DFT results

With r2SCAN, we obtain for YRh2 on top of 6H-SiC(0001) an interface energy of 0.67 J m⁻².
Calculations on Fm-3m LaSe(100) on P42/mnm SnO2(100) with r2SCAN+rVV10 with HSE06 band edges (remark: this method failed a lab check: a barrier's change between two metals on one substrate) yield an n-type SBH of -0.78 eV and a p-type SBH of 3.63 eV.
Calculations on amorphous Y0.8Zr0.2O0.97N0.42 on GaN with r2SCAN with hybrid band edges (remark: a learned potential made the glass; this method failed a lab check: barrier for electrons) yield a CBO (insulator relative to the semiconductor) of 1.024 eV.
With r2SCAN+rVV10 with HSE06 band edges, we obtain for Pmc21 AlInN2(100) [wurtzite (11-20)] on I-42d CuGaS2(101) a valence band offset Ev(film) − Ev(substrate) of -1.33 eV and a conduction band offset Ec(film) − Ec(substrate) of -1.00 eV.
Calculations on amorphous La0.9Be0.1O1.45 on 4H-SiC with r2SCAN with hybrid band edges (remark: a learned potential made the glass) yield a VBO (hole barrier) of 1.889 eV.
Calculations on Mg0.25Zn0.75O/ZnO on GaN(10−10) with HSE06+SOC (remark: this method failed a lab check: barrier for holes) yield a valence band offset Ev(first layer) − Ev(second layer) of -0.237 eV.
With r2SCAN with HSE06 band edges, we obtain for Ni2In on top of 4H-SiC(000-1) (remark: this method failed its lab check) an n-type SBH of 1.55 eV and a p-type SBH of 1.59 eV.
Calculations on SiSn (Sn fraction 0.09375)/Ge grown on Si0.3125Ge0.6875(001) with HSE06+SOC yield a conduction band offset Ec(second layer) − Ec(first layer) of 0.529 eV, a valence band offset Ev(first layer) − Ev(second layer) of -0.571 eV, a calculated bandgap of the first layer of 0.742 eV and a calculated bandgap of the second layer of 0.699 eV.